Q: What does vdW-DF-C09 give for monoclinic niobium tungsten sulfide (NbWS4) in Cm (+2.4% [001] uniaxial strain)?
A: The mean density of states in a window of roughly ±0.2 eV centred on EF is 0.453 states/eV per atom.

Task: estimate the LAK result for tetragonal GaZn2 intermetallic in I4/mmm (remark: doubtful: the k-mesh, or the interpolation on it, may be too coarse).
Answer: mean density of states in a window of roughly ±0.2 eV centred on EF 0.258 states/eV per atom

Task: estimate the r²SCAN+rVV10 result for Ni3Sb in R-3m.
Answer: mean density of states in a window of roughly ±0.2 eV centred on EF 0.860 states/eV per atom, average electron speed at the Fermi level 2.785 10⁵ m/s, spin polarization near the Fermi level -49.27 % and highest spin magnetic moment among all atomic sites 0.799 μ_B

Q: What does DFT-PBEsol give for cubic SrScIr4 intermetallic in F-43m (+4.5% equibiaxial strain in (001))?
A: The mean density of states in a window of roughly ±0.2 eV centred on EF is 0.791 states/eV per atom, the energy difference ΔE with respect to the unstrained lattice is 26.66 meV per atom and the mean in-plane stress σ∥ (positive = tensile) is 4.972 GPa.

Q: What does DFT-PBE give for B2 cobalt aluminide in Pm-3m?
A: The mean density of states in a window of roughly ±0.2 eV centred on EF is 0.435 states/eV per atom and the average electron speed at the Fermi level is 2.807 10⁵ m/s.

Q: What does DFT-r2SCAN give for tetragonal TaW2Nb2 intermetallic in I4/mmm?
A: The mean density of states in a window of roughly ±0.2 eV centred on EF is 0.840 states/eV per atom.

Q: What does DFT (LDA) give for tetragonal AgCu intermetallic in P4/mmm (+1.5% [001] uniaxial strain)?
A: The mean density of states in a window of roughly ±0.2 eV centred on EF is 0.268 states/eV per atom and the average electron speed at the Fermi level is 10.35 10⁵ m/s.

Task: estimate the DFT-PBE result for monoclinic Co3PdGeSi3 in Pm.
Answer: mean density of states in a window of roughly ±0.2 eV centred on EF 0.347 states/eV per atom

Task: estimate the DFT-PBE result for orthorhombic tungsten vanadium oxide (WVO4) in Cmmm (+0.5% equibiaxial strain in (010)).
Answer: mean density of states in a window of roughly ±0.2 eV centred on EF 0.443 states/eV per atom, spin polarization near the Fermi level 63.35 %, highest spin magnetic moment among all atomic sites 1.699 μ_B, energy difference ΔE with respect to the unstrained lattice 0.813 meV per atom and mean in-plane stress σ∥ (positive = tensile) 2.719 GPa

Q: What does DFT (LDA) give for Ni2GaBi in Pmc21 (-1.2% uniaxial strain along [001])?
A: The mean density of states in a window of roughly ±0.2 eV centred on EF is 0.345 states/eV per atom, the energy difference ΔE with respect to the unstrained lattice is 0.530 meV per atom and the stress along the uniaxial loading direction (positive for tension) is -0.863 GPa.

Q: What does optB88-vdW give for hexagonal tantalum molybdenum sulfide (TaMoS4) in P-6m2 (+2% equibiaxial strain in (0001))?
A: The mean density of states in a window of roughly ±0.2 eV centred on EF is 0.410 states/eV per atom.

Q: What does DFT-PBE give for theta-tantalum nitride in P-6m2 (-1% equibiaxial strain in (0001))?
A: The mean density of states in a window of roughly ±0.2 eV centred on EF is 0.031 states/eV per atom, the energy difference ΔE with respect to the unstrained lattice is 5.514 meV per atom and the mean in-plane stress σ∥ (positive = tensile) is -8.341 GPa.

Q: What does DFT-r2SCAN give for tetragonal W7Mo intermetallic in P-4m2?
A: The mean density of states in a window of roughly ±0.2 eV centred on EF is 0.350 states/eV per atom.

Q: What does DFT-PBEsol give for orthorhombic BiSbSe4 in Cmmm (at the lattice parameters of BiVSe4)?
A: The mean density of states in a window of roughly ±0.2 eV centred on EF is 0.525 states/eV per atom.

Q: What does SCAN give for hexagonal Ti3Pd3GeSi2 in P-62m (-3.6% (0001) biaxial strain, out-of-plane dimension fixed)?
A: The mean density of states in a window of roughly ±0.2 eV centred on EF is 0.478 states/eV per atom.

Task: estimate the DFT-PBEsol result for WVS2Te2 in P-6m2.
Answer: mean density of states in a window of roughly ±0.2 eV centred on EF 0.411 states/eV per atom, spin polarization near the Fermi level -31.35 % and highest spin magnetic moment among all atomic sites 0.649 μ_B

Q: What does r²SCAN+D3(BJ)-ATM give for orthorhombic Ga3PBi2 in Imm2?
A: The mean density of states in a window of roughly ±0.2 eV centred on EF is 0.030 states/eV per atom.

Q: What does LAK give for monoclinic V2SeS in C2/m?
A: The mean density of states in a window of roughly ±0.2 eV centred on EF is 0.883 states/eV per atom.

Q: What does WC give for hexagonal magnesium ditelluride (MgTe2) in P63/mmc?
A: The mean density of states in a window of roughly ±0.2 eV centred on EF is 0.184 states/eV per atom.

Task: estimate the vdW-DF-C09 result for trigonal Re2S3Te in P3m1 (at the lattice parameters of W2S3Te).
Answer: mean density of states in a window of roughly ±0.2 eV centred on EF 0.809 states/eV per atom and highest spin magnetic moment among all atomic sites 0.000 μ_B

Task: estimate the r²SCAN+SOC result for NiAs-type NiBi in P63/mmc (-2% uniaxial strain along [0001]).
Answer: mean density of states in a window of roughly ±0.2 eV centred on EF 0.664 states/eV per atom, average electron speed at the Fermi level 5.404 10⁵ m/s, energy difference ΔE with respect to the unstrained lattice 2.108 meV per atom and stress along the uniaxial loading direction (positive for tension) -1.822 GPa

Q: What does DFT-PBE give for tetragonal HfCoGa5 intermetallic in P4/mmm (+1% (001) biaxial strain, out-of-plane dimension fixed)?
A: The mean density of states in a window of roughly ±0.2 eV centred on EF is 0.383 states/eV per atom, the energy difference ΔE with respect to the unstrained lattice is 2.339 meV per atom and the mean in-plane stress σ∥ (positive = tensile) is 2.326 GPa.

Q: What does DFT-r2SCAN give for rhombohedral strontium titanium hafnium oxide (SrTi2HfO6) in R32 (P = 6 GPa)?
A: The mean density of states in a window of roughly ±0.2 eV centred on EF is 0.297 states/eV per atom, the spin polarization near the Fermi level is 75.51 % and the highest spin magnetic moment among all atomic sites is 0.553 μ_B.

Task: estimate the revTPSS result for rhombohedral NiCu3 intermetallic in R-3m (+2% equibiaxial strain in (0001)).
Answer: mean density of states in a window of roughly ±0.2 eV centred on EF 0.521 states/eV per atom and average electron speed at the Fermi level 5.375 10⁵ m/s

Task: estimate the rev-vdW-DF2 result for rhombohedral hafnium titanium nitride (Hf3Ti2N5) in R-3m (-1% [0001] uniaxial strain).
Answer: mean density of states in a window of roughly ±0.2 eV centred on EF 0.350 states/eV per atom

Q: What does DFT-PBE give for orthorhombic HfTiCSi in Pmn21 (+2.4% equibiaxial strain in (001))?
A: The mean density of states in a window of roughly ±0.2 eV centred on EF is 0.389 states/eV per atom.

Task: estimate the DFT-r2SCAN result for YAg2 in I4/mmm (on the lattice of ScAg2).
Answer: mean density of states in a window of roughly ±0.2 eV centred on EF 0.351 states/eV per atom and average electron speed at the Fermi level 6.365 10⁵ m/s

Task: estimate the revPBE result for hexagonal Cd3B2Pb3C2 in P-6m2 (P = 12 GPa).
Answer: mean density of states in a window of roughly ±0.2 eV centred on EF 0.331 states/eV per atom

Q: What does PBE+D3(BJ) give for monoclinic iron niobium telluride (FeNbTe3) in P21/m (AFM stacking of FM (010) layers)?
A: The mean density of states in a window of roughly ±0.2 eV centred on EF is 0.564 states/eV per atom, the highest spin magnetic moment among all atomic sites is 1.948 μ_B and the ΔE relative to the FM-initialized calculation is 71.69 meV per Fe atom.

Task: estimate the revPBE result for tetragonal CoPtNi2Al4 intermetallic in I4/mmm (-0.5% equibiaxial strain in (001)).
Answer: mean density of states in a window of roughly ±0.2 eV centred on EF 0.476 states/eV per atom, spin polarization near the Fermi level -21.21 % and highest spin magnetic moment among all atomic sites 0.888 μ_B

Q: What does rSCAN give for tetragonal Cd2PtZn intermetallic in P4/mmm?
A: The mean density of states in a window of roughly ±0.2 eV centred on EF is 0.323 states/eV per atom and the average electron speed at the Fermi level is 10.29 10⁵ m/s.

Q: What does DFT (LDA) give for CuSnO2 in P4mm?
A: The mean density of states in a window of roughly ±0.2 eV centred on EF is 0.454 states/eV per atom and the average electron speed at the Fermi level is 3.226 10⁵ m/s.